r2SCAN ΔSCF on r2SCAN+rVV10 geometries predicts that a surface Zn atom (bonded to 4 O; 1.3 Å below the adsorbate-free surface's top heavy atom; one of 2 alike) beside intact adsorbed BF3 on hydroxylated wurtzite ZnO(0001) (5.6 bridging OH/nm²) (coverage 0.92 per nm²) (remark: its lab check passed, but had no case like this; the slab has an unscreened polarization field; the slab's own field lowers the top's lines by roughly 0.2 eV against the substrate's; its calibration, in a metal, may not carry over; a bond of the surface opens) has a BE(Zn 2p3/2) relative to E$_{vac}$ of the surface prior to adsorption (single-line experimental calibration) of 1024.44 eV.